{"formula": "BN", "sg": "F-43m", "case": "In migration by the vacancy mechanism, path: the lowest for long-range travel, on B's site, paired with a vacancy of B, charge -3", "xc": "r2SCAN meta-GGA", "remark": "a rival form or path lies close; it may have changed its form; not checked against measurements", "E_m at -2% biaxial (001) in-plane strain, most favourable orientation [eV]": 3.447}